Simulation summary

Crystal	Space group	Functional	Mean atomic volume [Å3/atom]
Mn8Ge	Fmmm	r²SCAN	15